1. La2PSe (C2/c): optPBE-vdW density of states within about 0.4 eV of the Fermi level 0.443 states/eV per atom
2. InPd (Pm-3m), vanadium on the In site, 1 out of 16: PBEsol+DMFT largest lasting moment of a d shell in the paramagnet 3.043 μB, largest instantaneous moment of a d shell 3.259 μB
3. In3Ga3As2Sb4 (Cm): r²SCAN+SOC (remark: doubtful: it includes the strain energy of another functional's geometry) formation energy -0.27 eV/atom
4. Co2NiTa (R-3m): EAM (force field) elastic constant C44 66.55 GPa, Poisson's ratio (Hill average) 0.339, longitudinal speed of sound in a polycrystal 5.158 km/s, transverse speed of sound in a polycrystal 2.545 km/s, elastic Debye temperature 370.0 K
5. NbS6Sn2 (R-3), point defect Sn_Nb⁰, relative to the pure elements, supercell of 36 atoms: rVV10 formation energy 1.88 eV
6. CuNbPt, slab cut parallel to the (11-20) plane, approximately 9 Å thick: r²SCAN work function 4.70 eV
7. C3N6Y2 (C2/m): SOGGA calculated widest gap near the Fermi level 2.410 eV, calculated gap between filled and empty levels 2.410 eV
8. Lu4O4S3 (Amm2): HSE06 calculated band gap 2.97 eV
9. NbS2Se2W (Cm), point defect As_S (site 3 of 4), 1 out of 8: r²SCAN+D3(BJ) density of states within about 0.4 eV of the Fermi level 0.424 states/eV per atom
10. MoCr, (110) film, about 10 Å thick, with W for the outermost Cr: HSE06 work function 5.05 eV
11. GeSe3Sr(001) surface (C2/m), 18.8-Å-thick slab: PBEsol ionization potential 4.97 eV
12. K4SnPbSe2Te2 (Pm): r²SCAN hole mass (harmonic mean over directions) 0.584 m_e, energy of mixing from K2PbSeTe and K2SnSeTe in the P21/m structure -0.193 meV/atom
13. zinc aluminate spinel (Fd-3m), point defect Se_O, 1 out of 16: PBEsol substitution energy 6.16 eV
14. Au5Cu6Zn(001) surface (Immm), 17.7-Å-thick slab: r²SCAN+D4 surface energy 1.50 J/m2
15. H4HfV2 (I41/a): HISS+SOC density of states within about 0.4 eV of the Fermi level 0.201 states/eV per atom
16. Cl6K2S (Fm-3m), point defect O_Cl, 1 out of 24: SCAN+rVV10 calculated widest gap near the Fermi level 2.101 eV, calculated gap between filled and empty levels 0.000 eV
17. Co3Pt5 (P4/mmm), point defect Pd_Pt (site 3 of 3), 5% Pd doping: r²SCAN lattice constant a 2.700 Å, lattice constant c 15.20 Å, mean distance from the doped site to its 12 nearest neighbours 2.732 Å, change in volume per atom -0.047 %
18. Co3NiSi6V2 (R3m), neutral vanadium-on-Si antisite (site 6 of 6), relative to the pure elements, supercell of 36 atoms: HSE06 (remark: doubtful: it includes the strain energy of another functional's geometry) formation energy 2.25 eV
19. Ta5Co (Cmmm), (010) surface, 19.9 Å film: HSE06 density of states within about 0.2 eV of the Fermi level 0.727 states/eV per atom
20. AuIN2Sr4 (R-3m), point defect V_Au⁰, relative to the pure elements, supercell of 32 atoms: LDA (remark: doubtful: it includes the strain energy of another functional's geometry) formation energy 0.58 eV
21. S5SeSn2V (Cm), ultrathin sheet, 1 ML: r²SCAN+D3(BJ) (remark: doubtful) electron affinity 6.21 eV
22. MgSc4Ag5 (P4/mmm), neutral Mg-on-Sc antisite (site 2 of 2), 40-atom cell: r²SCAN density of states within about 0.4 eV of the Fermi level 0.717 states/eV per atom
23. GaInScZr (P4mm): HSE06 density of states within about 0.2 eV of the Fermi level 0.528 states/eV per atom
24. Sr2Mg2ZnAu3Ga4 (Cm): MACE-MPA-0 (machine-learned potential) volume 21.7 Å³/atom